First-principles data

## KHf4Ta2N9 (C2/m)
r2SCAN meta-GGA results
energy of formation: -1.54 eV per atom

## monoclinic yttrium oxytungstate (C2/c)
r2SCAN meta-GGA results
energy of formation: -3.31 eV per atom
observed: Y2WO6 (P2/c): formation enthalpy = -2929 kJ/mol

## cubic Ca24PtSn3O32 (Pm-3m)
r2SCANh results
energy of formation: -2.92 eV per atom

## cubic CaCu6O8 (Fm-3m)
r2SCAN meta-GGA results
energy of formation: -1.03 eV per atom

## rhombohedral Ti3W10C13 (R-3m)
r2SCAN meta-GGA results
energy of formation: -0.38 eV per atom

## tetragonal RbMg2AsI2 (P-4m2)
r2SCAN+rVV10 results
energy of formation: -1.09 eV per atom

## Y2Hf3N6 (C2/m)
r2SCAN meta-GGA results
energy of formation: -1.89 eV per atom

## tetragonal scheelite BiVO4 (I41/a)
r2SCAN meta-GGA results
energy of formation: -2.12 eV per atom

## trigonal Ta2Cu2CS2 (P-3m1)
r2SCAN meta-GGA results
energy of formation: -0.52 eV per atom

## BaY2Te4 (Pnma)
r2SCAN+rVV10 results
energy of formation: -1.85 eV per atom

## monoclinic Er11Ni8Bi11 (C2)
r2SCAN+rVV10 results
energy of formation: -0.82 eV per atom

## PdBi3 (Ccce), no spin
r2SCAN meta-GGA results
energy of formation: -0.11 eV per atom

## triclinic CuTa16Mo7O48 (P1)
r2SCAN+U results
energy of formation: -2.72 eV per atom

## rhombohedral Sr2InRuO6 (R-3)
r2SCAN meta-GGA results
energy of formation: -2.22 eV per atom

## trigonal Ca2Y2Mn2O9 (P321)
HSE06 hybrid DFT results
energy of formation: -2.71 eV per atom

## monoclinic HoWO4Cl (C2/m)
r2SCAN meta-GGA results
energy of formation: -2.85 eV per atom

## monoclinic mercuric chromate (C2/c)
r2SCAN+U results
energy of formation: -1.25 eV per atom

## monoclinic HfMo6S14I4Br2Cl6 (C2)
r2SCAN+D4 results
energy of formation: -0.91 eV per atom

## orthorhombic FeGaSiO5 (Pnma)
r2SCAN meta-GGA results
energy of formation: -2.26 eV per atom

## monoclinic Cu2CdGeSe2S2 (C2)
r2SCAN+rVV10 results
energy of formation: -0.46 eV per atom

## hexagonal HoScB4 (P6/mmm)
r2SCAN meta-GGA results
energy of formation: -0.79 eV per atom

## orthorhombic Na7O3(OH) (Cmc2_1)
r2SCAN+rVV10 results
energy of formation: -1.38 eV per atom

## rhombohedral GaAl(BO3)2 (R-3)
r2SCAN meta-GGA results
energy of formation: -2.65 eV per atom

## cubic PdSi2 (Fm-3m)
r2SCAN meta-GGA results
energy of formation: -0.14 eV per atom